DFT results

With r2SCAN+rVV10, we obtain for wurtzite MgO alloyed with Zn, 1 Zn for Mg in 16 formula units (stress-free, space group Amm2) (remark: not checked against measurements; the wurtzite cell's phonons weren't tested) a mean bond length of Mg of 2.032 Å, an effective coordination number of Mg of 4.9, a mean bond length of Zn of 2.054 Å and an effective coordination number of Zn of 4.9.